Within r2SCAN with spin–orbit coupling, monoclinic LaCoC₂ [Cc] (remark: The undoped crystal's own electrons and holes change the coefficient by 10 μV/K or more up to 10²⁰ per cm³ at 300 K, up to 10²¹ at 600 K and up to 10²¹ at 900 K, and the second set's often at heavier doping and lower temperature too. Those values, of which some even have their sign reversed, hang on the gap, and on giving electrons and holes the same relaxation time. r2SCAN usually makes a gap too narrow. HSE06 gives these bands a gap of 0.31 eV) is found to have an undoped Seebeck coefficient at 300 K of -10 μV K⁻¹, an undoped Seebeck coefficient at 600 K of -28 μV K⁻¹ and an undoped Seebeck coefficient at 900 K of -33 μV K⁻¹.

In the lab, ZnS (phase not stated) shows a thermal conductivity of 0.26 W/(cm K) (300 K). Within r²SCAN, ZnS [P3m1] (at 300 K) is found to have a κ_ph of 26 W/m·K, an isotopically pure κ_ph of 29 W/m·K, a phonon thermal conductivity κ_ph in grains of size 100 nm of 9.1 W/m·K, a phononic thermal diffusivity of 14 mm²/s, a C_V of 1.91 MJ/(m³ K) and a mode-heat-capacity-weighted average anharmonic linewidth as a percentage of frequency of 1.8.